Computed values

CCSD(T)//ωB97X-D3(BJ) run on the gas-phase dissociative electron attachment e⁻ + AsCl2(NHtBu) → AsCl(NHtBu)⁻ + Cl (remark: not checked against measurements) finished: thermochemical threshold energy at 0 K = 1.84 eV
r2SCAN meta-GGA run on a-GaZnO (Ga:Zn = 2:1), O atom (bonded to 2 Ga and 1 Zn; 3.87 Å from the defect) at an O vacancy holding one H (charge +1; as H on metal; the missing O was bonded to 2 Ga and 1 Zn; nearest metals Ga at 1.7 Å, Zn at 2.0 Å, Ga at 2.5 Å, Zn at 2.9 Å and Ga at 3.1 Å) (remark: such values missed their lab check; a learned potential made the glass; includes a lasting rearrangement of the glass) finished: quadrupole coupling C_Q of ¹⁷O = 5.41 MHz, field-gradient asymmetry η = 0.32
detailed balance with unit sticking on r2SCAN+rVV10//rev-vdW-DF2 run on CH₃NCH₂* on Al/Cu-terminated θ-CuAl₂(101) (remark: the same calculation in rev-vdW-DF2 missed its lab check on binding energies) finished: log10 of the desorption rate constant in s⁻¹ (200 °C) = -0.3, log10 of the desorption rate constant in s⁻¹ (300 °C) = 2.9, log10 of the desorption rate constant in s⁻¹ (400 °C) = 5.1
PBEsol on HSE06 geometries run on 4H-SiC (No. 186), nitrogen-beryllium pair (NC–BeSi), 4H polytype, charge 0, spin 1/2, on the hexagonal site of C and the hexagonal site of Si, about Cs symmetry, nucleus: C with 3 Si at 1.86 Å, with the most spin finished: isotropic ¹³C hyperfine coupling a = 38.0 MHz, axial ¹³C hyperfine coupling b (A∥ = a + 2b) = 33.5 MHz, net spin on the atom (in its Voronoi cell) = 0.365 electrons
DD-PBE0 on HSE06 geometries run on zinc-blende SiGe (No. 216), vacancy-gallium pair (VSi–GaSi), ordered alloy, q = 0, S = 1/2, approximately C1 symmetry finished: net spin on all the Ga atoms = 0.00 electrons, net spin on all the Ge atoms = 0.65 electrons, net spin on all the Si atoms = 0.35 electrons
optB88-vdW//rev-vdW-DF2 run on reaction Ir(C2H4)2(acac)* → Ir(C2H4)(acac)* + C2H4* on Ir(111) precovered with 5.6 NH per nm², 1.61 nm² cell, acac: acetylacetonate (remark: the same calculation in rev-vdW-DF2 missed its lab check on clean surfaces' barriers; the layer has a lower arrangement that the search missed; the layer rearranges into a higher form than its reference, and a lower one may exist; the search may have missed a lower arrangement of the layer; the clean surface's value is doubtful; it binds differently on the clean surface) finished: energy of the transition state less that on the clean surface, both relative to the gas = 1.59 eV
r2SCAN meta-GGA run on a-GaZnO (Ga:Zn = 1:1), Ga atom (bonded to 5 O; 3.35 Å from the defect) at an O vacancy holding one H (charge -1; as H on metal; the missing O was bonded to 1 Ga and 3 Zn; nearest metals Zn at 1.7 Å, Zn at 1.9 Å, Ga at 2.2 Å, Zn at 2.6 Å and Ga at 3.2 Å) (remark: not checked against measurements; a learned potential made the glass; metals trap two of the electrons; without the cell's charged background, about 0.2 eV higher per unit of positive charge; with the core hole its sign may differ) finished: initial-state Ga 1s binding-energy shift (relative to its element's mean in the defect-free film) = -0.15 eV, initial-state Ga 1s binding-energy shift (relative to the same atom without the defect) = -0.12 eV
DFT (PBEsol) run on Ru replacing Si at the (113) twin boundary in C54-phase TiSi₂, areal solute density 1/0.72 nm⁻², indices referred to a cell with a < b < c (remark: not checked against measurements; the fracture surfaces are metastable) finished: Rice-Wang change in the work of separation per solute atom (negative if embrittling) (solute at its most stable site on either fracture surface) = 0.30 eV
r2SCAN meta-GGA run on Pt2Si (I4/mmm), in tension along [100], other stresses relaxed finished: volume change (at 1% tensile strain) = 0.2 %, volume change (at 2.5% tensile strain) = 0.5 %, volume change (at 5% tensile strain) = 1.2 %, volume change (at 7.5% tensile strain) = 2.0 %, volume change (at 8.8% tensile strain) = 2.4 %, volume change (at 9.4% tensile strain) = 2.6 %
HSE06 + one-dimensional multiphonon theory run on indium gallium zinc oxide InGaZnO₄ (No. 10), zinc-nitrogen pair (ZnGa–NO), cation-ordered cell, O site with 2 Ga + 2 Zn neighbours and average bond length 2.03 Å, M = 1 μB at charge -1, M = 0 μB at charge -2 (remark: the pair isn't bound at some charges; other routes probably dominate; such values missed their lab check badly, and real capture can be far faster) finished: direct multiphonon capture cross-section at 300 K (hole capture at charge -2) = 4.8e-22 cm², direct multiphonon capture cross-section at 150 K (hole capture at charge -2) = 6.8e-23 cm², direct multiphonon capture cross-section at 450 K (hole capture at charge -2) = 4.7e-21 cm², direct multiphonon capture coefficient at 300 K (hole capture at charge -2) = 3.9e-15 cm³/s, activation energy of the capture cross-section near 300 K (hole capture at charge -2) = 0.12 eV
r2SCAN meta-GGA run on Ti2CN (I41/amd), interstitial F, most stable site, F takes a site of N and pushes that atom out, F next to 6 Ti and 2 C and 1 N, one N atom moved from its own site to a site of C, host C displaced off the lattice sites finished: Bader charge of F = -0.86 e, Bader volume of F = 9.5 Å³
ωB97M-V//ωB97X-D3(BJ) run on the gas-phase dissociative ionization e⁻ + SnMe3(SMe) → SnMe3 + SMe⁺ (rearranged) + 2 e⁻ (remark: not checked against measurements) finished: thermochemical threshold energy at 0 K = 10.94 eV